Computed values

Formula, Case, Method, Remark, Reaction threshold energy from thermochemistry at 0 K [eV]
gas-phase ion-pair formation e⁻ + IrCp(CO)(CNMe) → IrCp(CNMe)⁻ + CO⁺ + e⁻, CNMe: methyl isocyanide, r2SCAN-D4//ωB97X-D3(BJ), not checked against measurements, 15.54
dissociative electron capture by gaseous SiClBr2 to give SiClBr + Br⁻, -, CCSD(T)//ωB97X-D3(BJ), not checked against measurements, -1.17
gas-phase dissociative electron attachment e⁻ + Ir(allyl)2 → Ir(allyl)⁻ + allyl, -, ωB97M-V//ωB97X-D3(BJ), not checked against measurements, 3.03
gas-phase dissociative electron attachment e⁻ + HfCl2(OMe) → HfCl2⁻ + OCH3, -, B2GP-PLYP-D3(BJ)//ωB97X-D3(BJ), not checked against measurements, 4.02